Within scalar-relativistic PBE0, the neon–rubidium neutral-atom pair in isolation (most stable electronic state found, E = 0 for the dissociated atoms) (remark: not checked against measurements) is found to have an interaction energy at a separation of 1.8 Å of 3.751 eV, an interaction energy at a separation of 2 Å of 1.736 eV, an interaction energy at a separation of 2.2 Å of 0.805 eV, an interaction energy at a separation of 2.4 Å of 0.383 eV, an interaction energy at a separation of 2.6 Å of 0.192 eV and an interaction energy at a separation of 2.8 Å of 0.105 eV. Within HSE06 ΔSCF on r2SCAN geometries, a Ga atom (with a share of the trapped electrons; neighbours O at 1.88, 1.91 and 2.15 Å; nearest metal Zn at 2.43 Å; 2.56 Å from the defect) at interstitial H (charge -1; as a hydroxyl; nearest metals In at 2.5 Å, Ga at 2.6 Å, Ga at 2.7 Å, In at 2.8 Å and Ga at 2.9 Å) in a-InGaZnO4 (remark: not checked against measurements; a learned potential made the glass; metals trap two of the electrons, and in HSE06 such forms are almost never as stable as charge +1; without the cell's charged background, about 0.2 eV higher per unit of positive charge) is found to have a Ga 2p core-level binding energy shift relative to the Ga average in the defect-free film of -0.17 eV.